DFT results

PBEsol gives S migration along the Σ5 (310)[001] symmetric tilt grain boundary in fcc Ir (remark: the same calculation in r2SCAN missed its lab check) an energy of substitutional S above the most favourable S configuration there of 0.67 eV and a S interstitial(cy) energy relative to the S ground-state configuration there of 0.00 eV.